| Formula | Symmetry | System | Functional | Result |
|---|---|---|---|---|
| orthorhombic LiCrO2 | Cmc21, No. 36 | - | r2SCAN+U | enthalpy of formation -2.38 eV per atom |
| Rb3RhO2 | P41212 | - | DFT-HSE06 | calculated E_g 3.05 eV |
| hexagonal YHfNi2Si2 | P-6m2, No. 187 | - | DFT-r2SCAN | calculated E_g 0.00 eV |
| BaVSi2O6 | I4/m | double counting: following, bands: pbesol, kelvin: 600 | PBEsol+DMFT at 600 K | DMFT fractional weight of one magnetic ion species in the states at the poorer gap edge 0.00 % |